Simulation summary

Within r2SCAN+rVV10+SOC, a sheet of La2PbI2 [R-3m] (2 layers) is found to have a valence band maximum below the vacuum level of 4.23 eV.
Within MS-B86bl, the (100) facet of AgPS [Pnma, no. 62] (t_film = 5.9 Å) is found to have a valence band maximum below the vacuum level of 4.50 eV.
Within BEEF-vdW, the (11-20) surface of Sc2SiSe [R-3m] (3.8 Å film) is found to have a valence band maximum below the vacuum level of 4.57 eV.
The (110) facet of KIn2ClBr2 [I4/mmm, no. 139] (t_film = 12.9 Å) was studied in r2SCAN, where its valence band maximum below the vacuum level equals 5.16 eV.